mBJ gives PbS (space group No. 63) (remark: doubtful) an Im(ñ) at 589 nm of 0.191. DFT (PBEsol) predicts that W2Si (space group P-31m) (+2% biaxial strain in the (0001) plane) (remark: doubtful: two programs disagree under PBEsol) has an Im(ñ) at 589 nm of 2.445. DFT (r2SCAN) gives In<sub>5</sub>GaAs<sub>3</sub>Sb<sub>3</sub> (space group No. 25) (+0.75% biaxial strain in the (100) plane) (remark: doubtful) an Im(ñ) at 589 nm of 1.259. hybrid DFT (HSE06) gives AgGaSO (space group No. 7) (P1 order with 50% unlike pairs) (remark: doubtful) an Im(ñ) at 589 nm of 0.044. DFT (r2SCAN) gives WC (space group No. 129) (remark: doubtful: two programs disagree under PBEsol) an Im(ñ) at 589 nm of 3.970 and an Im(ñ) at 193 nm of 2.108. hybrid DFT (HSE06) gives Zn<sub>8</sub>SeTe<sub>7</sub> (space group No. 25) (remark: doubtful) an Im(ñ) at 589 nm of 0.015 and an Im(ñ) at 193 nm of 2.198. DFT (r2SCAN) predicts that RbBrI<sub>6</sub> (space group No. 12) (on the lattice of CsBrI6) (remark: doubtful) has an Im(ñ) at 589 nm of 0.945. r2SCAN+rVV10 predicts that GaSb<sub>3</sub>S<sub>3</sub>Te<sub>3</sub> (space group No. 6) (-1.5% uniaxial strain along [010]) (remark: doubtful) has an Im(ñ) at 589 nm of 2.910. rev-vdW-DF2 gives Pb<sub>3</sub>CdSe<sub>4</sub> (space group No. 38) (remark: doubtful) an Im(ñ) at 589 nm of 2.219.